Simulation summary

r2SCAN run on Cu6AuZn12 (R-3) finished: L* = 87, redness (a*) = 1, CIE 1976 b* coordinate = 1, CIELAB chroma = 1
r2SCAN run on Rh2MnMgC (P4/mmm) finished: L* = 77, redness (a*) = 1, CIE 1976 b* coordinate = 0.00, CIELAB chroma = 1
r2SCAN run on Al4AuCu3Y2 (P-4m2) finished: L* = 75, redness (a*) = 15, CIE 1976 b* coordinate = 6, CIELAB chroma = 16
r2SCAN run on AuRuV (P4/nmm) finished: L* = 84, redness (a*) = -1, CIE 1976 b* coordinate = 0.00, CIELAB chroma = 1
r2SCAN+rVV10 run on BiSnMg2 (P4/mmm) finished: L* = 83, redness (a*) = 14, CIE 1976 b* coordinate = -4, CIELAB chroma = 15
r2SCAN+rVV10 run on SrPdZrTe3 (P21/m) finished: L* = 67, redness (a*) = 4, CIE 1976 b* coordinate = -2, CIELAB chroma = 4
r2SCAN run on Mo3C2 (R-3c) finished: L* = 81, redness (a*) = -1, CIE 1976 b* coordinate = 3, CIELAB chroma = 3
r2SCAN run on In3Zn2Sr3 (Cmcm) finished: L* = 80, redness (a*) = -1, CIE 1976 b* coordinate = 6, CIELAB chroma = 6
r2SCAN run on Au4AgGe (Amm2) finished: L* = 88, redness (a*) = -1, CIE 1976 b* coordinate = 9, CIELAB chroma = 9
r2SCAN run on Ga4AuCoSc2 (Amm2) finished: L* = 78, redness (a*) = 1, CIE 1976 b* coordinate = 1, CIELAB chroma = 1
r2SCAN run on In3Y9C2 (P-3m1) finished: L* = 73, redness (a*) = 6, CIE 1976 b* coordinate = -2, CIELAB chroma = 6
r2SCAN run on EuPt4In (F-43m) finished: L* = 80, redness (a*) = 0.00, CIE 1976 b* coordinate = -2, CIELAB chroma = 2